Simulation summary

Formula  Symmetry  Method  Remark  Formation energy [eV/atom]
Zn3SiGe2P6  C2  r²SCAN-L  doubtful: it includes the strain energy of another functional's geometry  -0.27
NbTa$_2$Se$_6$H$_3$  #8  mBEEF  doubtful: it includes the strain energy of another functional's geometry  -0.68
ZnMgSiO$_4$  #74  r²SCAN  -  -2.53
PbZnPt$_3$Sb  #38  GGA-PBEsol  -  -0.32
Ni$_6$Rh$_3$V$_2$Ta  #12  GGA-PBEsol  -  -0.35
In8N4P2SbAs  Cm  r²SCAN  -  0.03
Sn$_3$PbTe$_4$  #65  r²SCAN  -  -0.32
SnPtSe  #29  rMS-RPBEl  doubtful: it includes the strain energy of another functional's geometry  -0.53